Rh(CO) on Rh(111) with 7.9 preadsorbed O atoms per nm² (1.01 nm² surface supercell) was studied in rev-vdW-DF2 (remark: the layer rearranges into a higher form than its reference, and a lower one may exist; the search may have missed a lower arrangement of the layer), where its net QTAIM charge on the adsorbate equals 0.34 e, its work function shift upon adsorption equals -0.38 eV and its highest harmonic vibrational frequency of the adsorbate equals 1997 1/cm. MoHO2Cl adsorbed on Mo(110) was studied in rev-vdW-DF2, where its net QTAIM charge on the adsorbate equals -2.14 e, its ΔΦ upon adsorption (1 adsorbate per 1.12 nm²) equals 0.48 eV and its highest harmonic vibrational frequency of the adsorbate equals 1133 1/cm. Within r2SCAN+rVV10, SiMe2(NMe2)2 adsorbed on hydroxylated rutile SnO2(110), with 4.7 terminal OH and 4.7 bridging OH per nm² (not dissociated, surface concentration 0.78E14 cm-2) is found to have a net atoms-in-molecules (Bader) charge on the adsorbate of 0.09 e and a ΔE_vac on adsorption of -0.67 eV. Within rev-vdW-DF2, IrF2 adsorbed on Ir(111) is found to have a net QTAIM charge on the adsorbate of -0.25 e, a ΔΦ upon adsorption (1 adsorbate per 1.03 nm²) of 0.92 eV and a highest harmonic vibrational frequency of the adsorbate of 588 1/cm. NMe3 adsorbed on amorphous Si3N4 with 4.3 NH2 and 4.3 NH per nm² (not dissociated, surface concentration 0.86E14 cm-2) was studied in r2SCAN+rVV10 (remark: one small patch, and a learned potential made the glass; the surface is metastable, as it has a lower form), where its net atoms-in-molecules (Bader) charge on the adsorbate equals 0.01 e and its ΔE_vac on adsorption equals -0.17 eV. Within rev-vdW-DF2, adsorbed CH3N(C)CHCH2 on Al/Co-terminated CoAl(110) is found to have a net QTAIM charge on the adsorbate of -0.59 e, a ΔΦ upon adsorption (1 adsorbate per 0.91 nm²) of -0.79 eV and a highest harmonic vibrational frequency of the adsorbate of 3167 1/cm. Y(MeCp)3 adsorbed on bare Cu(111) (not dissociated, surface concentration 0.67E14 cm-2) was studied in r2SCAN+rVV10, where its net atoms-in-molecules (Bader) charge on the adsorbate equals 0.10 e and its Δφ upon adsorption equals -1.24 eV. hexafluoroacetylacetone (enol) adsorbed on TiN(111), with a full layer of O in the places of the next N, and H on one O in three (not dissociated, surface concentration 1.08E14 cm-2) was studied in r2SCAN+rVV10 (remark: an idealized termination; a bond of the surface opens), where its net atoms-in-molecules (Bader) charge on the adsorbate equals -1.01 e and its Δφ upon adsorption equals 1.51 eV. Within rev-vdW-DF2, Ru(10-15) with adsorbed RuO3(OH) is found to have a net QTAIM charge on the adsorbate of -1.91 e, a ΔΦ upon adsorption (1 adsorbate per 1.35 nm²) of 0.31 eV and a highest harmonic vibrational frequency of the adsorbate of 3519 1/cm. atomic H adsorbed on Al/Sc-terminated Al3Sc(111) precovered with 10.3 H per nm² (1.16 nm² surface supercell) was studied in rev-vdW-DF2, where its net QTAIM charge on the adsorbate equals -0.83 e, its work function shift upon adsorption equals 0.09 eV and its highest harmonic vibrational frequency of the adsorbate equals 1032 1/cm. H2S adsorbate on the (101) surface of α-cristobalite SiO2 bearing 2.4 Me3SiO– and 2.4 OH groups per nm² (not dissociated, surface concentration 0.61E14 cm-2) was studied in r2SCAN+rVV10 (remark: one of several forms of this termination), where its net atoms-in-molecules (Bader) charge on the adsorbate equals 0.03 e and its ΔE_vac on adsorption equals 0.03 eV. Within r2SCAN+rVV10, CO(ads) on freestanding ML-MoS2 (not dissociated, surface concentration 0.72E14 cm-2) is found to have a net atoms-in-molecules (Bader) charge on the adsorbate of -0.01 e and a ΔE_vac on adsorption of -0.01 eV. Within r2SCAN+rVV10, TiBr4 adsorbed on bare NiSi(010), in the setting Pnma, whose b is the shortest axis (coverage 0.89 per nm², intact) (remark: the thin slab distorts; the surface is metastable, as it has a lower form; at best metastable, as a reacted form is lower in r2SCAN+rVV10) is found to have a net atoms-in-molecules (Bader) charge on the adsorbate of -0.79 e, a Δφ upon adsorption of 0.29 eV and an adsorbate spin magnetic moment from Hirshfeld partitioning (absolute value) of 0.80 μ_B. Within r2SCAN+rVV10, fluorine atom adsorbed on the clean (110) facet of GaP (0.80 adsorbates per nm²) is found to have a net atoms-in-molecules (Bader) charge on the adsorbate of -0.75 e, a ΔE_vac on adsorption of 0.31 eV and an adsorbate spin magnetic moment from Hirshfeld partitioning (absolute value) of 0.00 μ_B. O2 adsorbed on fluorinated monoclinic HfO2(-111), with 18.3 F per nm² (coverage 0.76 per nm², intact) was studied in r2SCAN+rVV10 (remark: the surface is metastable, as it has a lower form), where its net atoms-in-molecules (Bader) charge on the adsorbate equals 0.01 e, its ΔE_vac on adsorption equals -0.10 eV and its adsorbate spin magnetic moment from Hirshfeld partitioning (absolute value) equals 1.97 μ_B. Within rev-vdW-DF2, NbI2 on Si-terminated NbSi2(10-12) (remark: the surface itself rearranges) is found to have a net QTAIM charge on the adsorbate of -0.08 e, a ΔΦ upon adsorption (1 adsorbate per 1.53 nm²) of -0.27 eV and a highest harmonic vibrational frequency of the adsorbate of 223 1/cm.